crystal; space group; case; observed; functional; remark; result
Ag6AlBi; No. 25; -0.75% [010] uniaxial strain; -; DFT (r2SCAN); -; D(E) averaged from about 0.2 eV below to about 0.2 eV above E_F 0.270 states/eV per atom
PbSi4C4Sn; No. 156; -; -; DFT (PBEsol); -; D(E) averaged from about 0.2 eV below to about 0.2 eV above E_F 0.189 states/eV per atom
WTiO4; Cmmm; +3.38% shear strain between [100] and [010]; -; PBE+U; -; "D(E) averaged from about 0.2 eV below to about 0.2 eV above E_F 0.653 states/eV per atom; elastic strain energy 1.812 meV per atom; τ 1.540 GPa"
PtNiGe2; No. 11; +1.5% (001) biaxial strain; -; DFT (LDA); -; D(E) averaged from about 0.2 eV below to about 0.2 eV above E_F 0.337 states/eV per atom
elemental tin; No. 225; -; -; LAK; -; "D(E) averaged from about 0.2 eV below to about 0.2 eV above E_F 0.513 states/eV per atom; mean Fermi speed 15.43 10⁵ m/s"
MoIn4; No. 71; -; -; RPBE; -; "D(E) averaged from about 0.2 eV below to about 0.2 eV above E_F 0.499 states/eV per atom; spin polarisation near the Fermi level -4.22 %; largest atomic spin magnetic moment 1.144 μ_B"
Cd3SnS2Te2; No. 123; P = 0.5 GPa; -; vdW-DF-cx; -; D(E) averaged from about 0.2 eV below to about 0.2 eV above E_F 0.193 states/eV per atom
ruthenium tribromide; No. 193; -2.4% (0001) biaxial strain; -; r2SCAN+D3(BJ); -; "D(E) averaged from about 0.2 eV below to about 0.2 eV above E_F 0.687 states/eV per atom; elastic strain energy 4.336 meV per atom; average in-plane stress (tensile positive) -1.048 GPa"
β′-AgZn; No. 221; -; -; DFT (r2SCAN); -; "D(E) averaged from about 0.2 eV below to about 0.2 eV above E_F 0.235 states/eV per atom; mean Fermi speed 15.23 10⁵ m/s"
rocksalt tantalum monocarbide; -; -; -; SCAN; -; "D(E) averaged from about 0.2 eV below to about 0.2 eV above E_F 0.299 states/eV per atom; mean Fermi speed 10.07 10⁵ m/s"
rocksalt lanthanum monoantimonide; No. 225; +0.5% (001) biaxial strain; -; DFT (r2SCAN); doubtful; D(E) averaged from about 0.2 eV below to about 0.2 eV above E_F 0.068 states/eV per atom
TaTiC2; R-3m; -; -; DFT (PBEsol); -; "D(E) averaged from about 0.2 eV below to about 0.2 eV above E_F 0.302 states/eV per atom; mean Fermi speed 6.637 10⁵ m/s"
WRuN2; No. 25; -; -; DFT (LDA); -; "D(E) averaged from about 0.2 eV below to about 0.2 eV above E_F 0.541 states/eV per atom; mean Fermi speed 3.113 10⁵ m/s"
CoPtNi2Si4; No. 6; +2% strain along the [001] axis, no transverse cell relaxation; -; DFT (PBEsol); -; "D(E) averaged from about 0.2 eV below to about 0.2 eV above E_F 0.283 states/eV per atom; elastic strain energy 4.273 meV per atom; σ (uniaxial, tension positive) 5.533 GPa"
CoPd2Ni; No. 8; -; -; revPBE; -; "D(E) averaged from about 0.2 eV below to about 0.2 eV above E_F 1.230 states/eV per atom; mean Fermi speed 2.505 10⁵ m/s; spin polarisation near the Fermi level -78.10 %; largest atomic spin magnetic moment 2.010 μ_B"
TiYO3; No. 156; P = 5 GPa; TiYO3 (Pnma) at ambient pressure: ordered moment 0.77 μB (powder, for Ti, low temperature, neutron diffraction); DFT (PBE); -; "D(E) averaged from about 0.2 eV below to about 0.2 eV above E_F 0.388 states/eV per atom; spin polarisation near the Fermi level 94.30 %; largest atomic spin magnetic moment 0.873 μ_B"
La2TiRuO6; No. 123; -; -; PW91; -; D(E) averaged from about 0.2 eV below to about 0.2 eV above E_F 0.252 states/eV per atom
HgPb2; No. 140; in the RhPb2 lattice; -; DFT (r2SCAN); -; D(E) averaged from about 0.2 eV below to about 0.2 eV above E_F 0.360 states/eV per atom
VNbO4; No. 65; -; -; PBE+U; -; "D(E) averaged from about 0.2 eV below to about 0.2 eV above E_F 0.334 states/eV per atom; spin polarisation near the Fermi level 75.13 %; largest atomic spin magnetic moment 1.704 μ_B"
Cu2Sb; P4/nmm; -; -; DFT (LDA); -; D(E) averaged from about 0.2 eV below to about 0.2 eV above E_F 0.293 states/eV per atom
TiNbN2; No. 187; +2% [0001] uniaxial strain; -; DFT (LDA); -; "D(E) averaged from about 0.2 eV below to about 0.2 eV above E_F 0.436 states/eV per atom; mean Fermi speed 3.691 10⁵ m/s"
Nb2CN; P3m1; +1.5% biaxial strain in the (0001) plane; -; DFT (PBE); -; D(E) averaged from about 0.2 eV below to about 0.2 eV above E_F 0.628 states/eV per atom
WC-type vanadium mononitride; No. 187; -; -; WC; doubtful; D(E) averaged from about 0.2 eV below to about 0.2 eV above E_F 0.153 states/eV per atom
Ni5CoSn2; Amm2; at 5 GPa; -; DFT (LDA); -; "D(E) averaged from about 0.2 eV below to about 0.2 eV above E_F 0.879 states/eV per atom; largest atomic spin magnetic moment 0.001 μ_B"